Formula, Symmetry, System, Functional, Remark, Result
α-Si₃N₄, -, "N-site O (site 2 of 4), on 1 of 16 sublattice sites", mBJ, -, total magnetic moment per cell 0.944 μB; maximum local spin moment 0.082 μB
WO₃, "P4̄2₁m, tetragonal", "O-site N (next to 1 W), dopant: N, 4.17%", WC, -, total magnetic moment per cell 1 μB; maximum local spin moment 0.461 μB
alpha-Ge₃N₄, -, "Ge-site Al (site 2 of 2), on 1 of 12 sublattice sites", r²SCAN, doubtful, total magnetic moment per cell 0.500 μB; maximum local spin moment 0.178 μB
MgCd₂ZnS₄, "P3m1, trigonal", "neutral vacancy on the Zn sublattice, 32 atoms per supercell", rSCAN, -, total magnetic moment per cell 1.999 μB; maximum local spin moment 0.362 μB
Ba₃ZrTi₂O₉, "Cmm2, orthorhombic", "neutral vacancy on the O sublattice (next to 1 Ti), 30 atoms per supercell", PBEsol, "doubtful: the moment doesn't fit the electron count, so bands are partly filled on this k-mesh", total magnetic moment per cell 1.29 μB; maximum local spin moment 0.215 μB
CdHgI4, P-4m2, "Te substituting for I (next to 2 Cd), 25% Te", r2SCAN+D3(BJ), doubtful, total magnetic moment per cell 0.333 μB; maximum local spin moment 0.185 μB
Sb₄Se₃Te₃, -, "Se-site As (6-fold site) in a sheet, on 1 of 6 sublattice sites", PBEsol, doubtful, total magnetic moment per cell 0.203 μB; maximum local spin moment 0.016 μB
InGaO₃, "R3̄, rhombohedral", "neutral vacancy on the In sublattice, 40 atoms per supercell", PBE+D3(BJ), -, total magnetic moment per cell 2.998 μB; maximum local spin moment 0.425 μB
Li2TaNbO6, R-3, "W substituting for Nb, 1 in 4", revPBE, doubtful, total magnetic moment per cell 0.001 μB; maximum local spin moment 0.000 μB
Rb₂NiF₆, "Fm3̄m, cubic", "F-site O, dopant: O, 16.7%", PBEsol+U, -, total magnetic moment per cell 1 μB; maximum local spin moment 0.754 μB
Na₂AgIn₃S₆, "C2/m, monoclinic", "S-site P (site 2 of 2), on 1 of 18 sublattice sites", r²SCAN, doubtful, total magnetic moment per cell 0.336 μB; maximum local spin moment 0.073 μB
ScGe₂SbTe₅, "P3m1, trigonal", "neutral vacancy on the Te sublattice (next to 3 Sc), 36 atoms per supercell", LDA, doubtful, total magnetic moment per cell 0.000 μB
TiSiC₂, "P3m1, trigonal", "Ti-site Nb (site 1 of 2), on 1 of 8 sublattice sites", vdW-DF-C09, doubtful, total magnetic moment per cell 0.002 μB; maximum local spin moment 0.000 μB
InGaN2, P-4m2, "neutral In vacancy, 32-atom cell", LDA, -, total magnetic moment per cell 2.997 μB; maximum local spin moment 0.545 μB
VF₃, "R3̄c, rhombohedral", "vanadium-site Hf, dopant: Hf, 25%", PBEsol, -, total magnetic moment per cell 7 μB; maximum local spin moment 2.221 μB
MgZnSiGeO₆, "R3, rhombohedral", "neutral vacancy on the Ge sublattice, 40 atoms per supercell", PBE+D3, -, total magnetic moment per cell 4 μB; maximum local spin moment 0.331 μB
RbBe₂BO₃F₂, "R32, rhombohedral", "neutral vacancy on the Be sublattice, 36 atoms per supercell", r²SCAN, -, total magnetic moment per cell 2 μB; maximum local spin moment 0.370 μB
Ga₅InN₆, "P3m1, trigonal", "neutral vacancy on the N sublattice (site 2 of 6), 48 atoms per supercell", r2SCAN+D4, doubtful, total magnetic moment per cell 0.375 μB; maximum local spin moment 0.020 μB
WMoS₃Te, "P3m1, trigonal", "neutral S-on-Mo antisite defect, 24 atoms per supercell", HSE06, -, total magnetic moment per cell 0.000 μB; maximum local spin moment 0.000 μB
monoclinic HfO₂, "P2₁/c, monoclinic", "O-site N (4-fold site), dopant: N, 6.25%", PBE, -, total magnetic moment per cell 1 μB; maximum local spin moment 0.534 μB
TiSnS₄, "P3̄m1, trigonal", "neutral vacancy on the S sublattice (next to 3 Ti), 24 atoms per supercell", optB86b-vdW, "doubtful: the moment doesn't fit the electron count, so bands are partly filled on this k-mesh", total magnetic moment per cell 1.879 μB; maximum local spin moment 0.473 μB
SiGe₂N₄, "I4̄2d, tetragonal", "neutral vacancy on the Si sublattice, 28 atoms per supercell", PBEsol, -, total magnetic moment per cell 4 μB; maximum local spin moment 0.475 μB
Al₄Se₃S, "P3m1, trigonal", "Al-site Zn (site 1 of 4), on 1 of 16 sublattice sites", PBE+D3(BJ), "doubtful: the moment doesn't fit the electron count, so bands are partly filled on this k-mesh", total magnetic moment per cell 0.561 μB; maximum local spin moment 0.049 μB
Al₂PSb, "R3m, rhombohedral", "neutral vacancy on the P sublattice, 28 atoms per supercell", vdW-DF-cx, doubtful, total magnetic moment per cell 0.197 μB; maximum local spin moment 0.010 μB